Calculated properties

NdAgTi2O6 [No. 155] was studied in r²SCAN (remark: without LO-TO splitting), where its top zone-centre optical mode equals 815 cm⁻¹.

Within r²SCAN, CrVO4-type InPO4 is found to have an electronic contribution to the dielectric constant of 3.04, a lowest zone-centre optical mode frequency of 91 cm⁻¹ and a highest phonon frequency at Γ with the non-analytical term correction of 1202 cm⁻¹.

When CaSiF6 (tetragonal) is measured, the density is 2.662 g/cm³. CaSiF6 [No. 148] was studied in r²SCAN+rVV10, where its theoretical density equals 3.03 g/cm^3, its ΔE vs. competing phases equals -71 meV/atom and its cohesive energy (E_coh) equals 5.35 eV/atom.

Within r²SCAN, LuPd2Cd [Fm-3m] is found to have a theoretical density of 11.33 g/cm^3, a ΔE vs. competing phases of -6 meV/atom, a cohesive energy (E_coh) of 4.17 eV/atom and a density of states at the Fermi level of 0.47 per eV per atom.